Calculated properties

According to DFT (r2SCAN), monoclinic TaNbVSi6 [P2] has a V-site bond length averaged over the 10 nearest neighbours of 2.641 Å.
According to DFT (r2SCAN), monoclinic VTiWSi6 [P2] has a V-site bond length averaged over the 10 nearest neighbours of 2.607 Å.